Calculated properties

Crystal & Method & Remark & Result \\
\hline
amorphous Hf52Zr39La9 oxide & r²SCAN+rVV10 & a learned potential made the glass; this method failed its lab check; its conductivities tend to be low & 100 K thermal conductivity by the Allen-Feldman (AF) method 0.407 W/m-K; 150 K thermal conductivity by the Allen-Feldman (AF) method 0.574 W/m-K; 200 K thermal conductivity by the Allen-Feldman (AF) method 0.700 W/m-K; 250 K thermal conductivity by the Allen-Feldman (AF) method 0.790 W/m-K; 400 K thermal conductivity by the Allen-Feldman (AF) method 0.933 W/m-K; 500 K thermal conductivity by the Allen-Feldman (AF) method 0.976 W/m-K \\
glassy 75SiO$_2$·16.2B$_2$O$_3$·8.8Al$_2$O$_3$ & r²SCAN+rVV10 & a learned potential made the glass; this method failed its lab check; its conductivities tend to be low & 100 K thermal conductivity by the Allen-Feldman (AF) method 0.397 W/m-K; 150 K thermal conductivity by the Allen-Feldman (AF) method 0.549 W/m-K; 200 K thermal conductivity by the Allen-Feldman (AF) method 0.658 W/m-K; 250 K thermal conductivity by the Allen-Feldman (AF) method 0.737 W/m-K; 400 K thermal conductivity by the Allen-Feldman (AF) method 0.882 W/m-K; 500 K thermal conductivity by the Allen-Feldman (AF) method 0.936 W/m-K \\
amorphous In91W9 oxide & r²SCAN+rVV10 & a learned potential made the glass; this method failed its lab check; its conductivities tend to be low & 100 K thermal conductivity by the Allen-Feldman (AF) method 0.433 W/m-K; 150 K thermal conductivity by the Allen-Feldman (AF) method 0.564 W/m-K; 200 K thermal conductivity by the Allen-Feldman (AF) method 0.654 W/m-K; 250 K thermal conductivity by the Allen-Feldman (AF) method 0.715 W/m-K; 400 K thermal conductivity by the Allen-Feldman (AF) method 0.807 W/m-K; 500 K thermal conductivity by the Allen-Feldman (AF) method 0.834 W/m-K \\
glassy 87.6ZrO$_2$·12.4La$_2$O$_3$ & r²SCAN+rVV10 & a learned potential made the glass; this method failed its lab check; its conductivities tend to be low & 600 K thermal conductivity by the Allen-Feldman (AF) method 1.08 W/m-K \\
glassy B$_{19}$C$_{61}$N$_8$H$_{12}$ (at.%, mass density 2.647 g cm⁻³) & r²SCAN+rVV10 & a learned potential made the glass; the glass is under strong stress; this method failed its lab check; its conductivities tend to be low & 600 K thermal conductivity by the Allen-Feldman (AF) method 2.76 W/m-K \\
glassy Si$_{67}$C$_8$H$_{25}$ (at.%, mass density 2.216 g cm⁻³) & r²SCAN+rVV10 & a learned potential made the glass; the alloy has partly unmixed; this method failed its lab check; its conductivities tend to be low & 100 K thermal conductivity by the Allen-Feldman (AF) method 0.385 W/m-K; 150 K thermal conductivity by the Allen-Feldman (AF) method 0.501 W/m-K; 200 K thermal conductivity by the Allen-Feldman (AF) method 0.567 W/m-K; 250 K thermal conductivity by the Allen-Feldman (AF) method 0.607 W/m-K; 400 K thermal conductivity by the Allen-Feldman (AF) method 0.661 W/m-K; 500 K thermal conductivity by the Allen-Feldman (AF) method 0.675 W/m-K \\
glassy 94.2HfO$_2$·5.8Y$_2$O$_3$ & r²SCAN+rVV10 & a learned potential made the glass; this method failed its lab check; its conductivities tend to be low & 600 K thermal conductivity by the Allen-Feldman (AF) method 1.03 W/m-K \\
glassy Sb$_{18}$Se$_{82}$ & r²SCAN+rVV10 & a learned potential made the glass; this method failed its lab check; its conductivities tend to be low & 100 K thermal conductivity by the Allen-Feldman (AF) method 0.129 W/m-K; 150 K thermal conductivity by the Allen-Feldman (AF) method 0.135 W/m-K; 200 K thermal conductivity by the Allen-Feldman (AF) method 0.137 W/m-K; 250 K thermal conductivity by the Allen-Feldman (AF) method 0.138 W/m-K; 400 K thermal conductivity by the Allen-Feldman (AF) method 0.140 W/m-K; 500 K thermal conductivity by the Allen-Feldman (AF) method 0.140 W/m-K \\
glassy Si$_{56}$N$_{44}$ (mass density 2.608 g cm⁻³) & r²SCAN+rVV10 & a learned potential made the glass; this method failed its lab check; its conductivities tend to be low & 600 K thermal conductivity by the Allen-Feldman (AF) method 1.20 W/m-K \\
glassy 76.1HfO$_2$·8.7Ta$_2$O$_5$·15.2SiO$_2$ & r²SCAN+rVV10 & a learned potential made the glass; this method failed its lab check; its conductivities tend to be low & 100 K thermal conductivity by the Allen-Feldman (AF) method 0.365 W/m-K; 150 K thermal conductivity by the Allen-Feldman (AF) method 0.506 W/m-K; 200 K thermal conductivity by the Allen-Feldman (AF) method 0.614 W/m-K; 250 K thermal conductivity by the Allen-Feldman (AF) method 0.695 W/m-K; 400 K thermal conductivity by the Allen-Feldman (AF) method 0.829 W/m-K; 500 K thermal conductivity by the Allen-Feldman (AF) method 0.872 W/m-K \\
glassy 36.2La$_2$O$_3$·46.2HfO$_2$·17.7Al$_2$O$_3$ & r²SCAN+rVV10 & a learned potential made the glass; this method failed its lab check; its conductivities tend to be low & 600 K thermal conductivity by the Allen-Feldman (AF) method 0.852 W/m-K \\
glassy As$_{14}$Te$_{74}$Se$_{12}$ & r²SCAN+rVV10 & a learned potential made the glass; this method failed its lab check; its conductivities tend to be low & 100 K thermal conductivity by the Allen-Feldman (AF) method 0.132 W/m-K; 150 K thermal conductivity by the Allen-Feldman (AF) method 0.136 W/m-K; 200 K thermal conductivity by the Allen-Feldman (AF) method 0.138 W/m-K; 250 K thermal conductivity by the Allen-Feldman (AF) method 0.138 W/m-K; 400 K thermal conductivity by the Allen-Feldman (AF) method 0.139 W/m-K; 500 K thermal conductivity by the Allen-Feldman (AF) method 0.139 W/m-K \\
glassy Si$_{42}$B$_{58}$ (mass density 2.279 g cm⁻³) & r²SCAN+rVV10 & a learned potential made the glass; this method failed its lab check; its conductivities tend to be low & 100 K thermal conductivity by the Allen-Feldman (AF) method 0.396 W/m-K; 150 K thermal conductivity by the Allen-Feldman (AF) method 0.564 W/m-K; 200 K thermal conductivity by the Allen-Feldman (AF) method 0.670 W/m-K; 250 K thermal conductivity by the Allen-Feldman (AF) method 0.737 W/m-K; 400 K thermal conductivity by the Allen-Feldman (AF) method 0.833 W/m-K; 500 K thermal conductivity by the Allen-Feldman (AF) method 0.860 W/m-K \\
glassy 70.8Ta$_2$O$_5$·23HfO$_2$·6.2Sc$_2$O$_3$ & r²SCAN+rVV10 & a learned potential made the glass; this method failed its lab check; its conductivities tend to be low & 600 K thermal conductivity by the Allen-Feldman (AF) method 0.815 W/m-K \\
amorphous Ge27Te38Se35 & r²SCAN+rVV10 & a learned potential made the glass; this method failed its lab check; its conductivities tend to be low & 600 K thermal conductivity by the Allen-Feldman (AF) method 0.128 W/m-K \\
glassy 96.9ZrO$_2$·3.1Al$_2$O$_3$ & r²SCAN+rVV10 & a learned potential made the glass; this method failed its lab check; its conductivities tend to be low & 100 K thermal conductivity by the Allen-Feldman (AF) method 0.497 W/m-K; 150 K thermal conductivity by the Allen-Feldman (AF) method 0.718 W/m-K; 200 K thermal conductivity by the Allen-Feldman (AF) method 0.875 W/m-K; 250 K thermal conductivity by the Allen-Feldman (AF) method 0.985 W/m-K; 400 K thermal conductivity by the Allen-Feldman (AF) method 1.16 W/m-K; 500 K thermal conductivity by the Allen-Feldman (AF) method 1.21 W/m-K \\